Simulation summary

formula, case, theory, remark, mean length of the N-Ru bonds to the surface [Å], mean Bader charge of a molecule's largest adsorbed fragment [e], change in the cell's dipole moment from the uninhibited surface (positive if its positive end points outward) [e Å]
amorphous RuO₂ film on Ru(0001) bearing 3.8 OH/nm² (model of the native oxide on Ru), "inhibitor layer of pyridine (bound by pyridine → pyridine*), A = 1.57 nm², θ = 0.6 molecules nm⁻²", r2SCAN+rVV10, one patch of a glass that a learned potential made, 2.08, 0.21, 0.98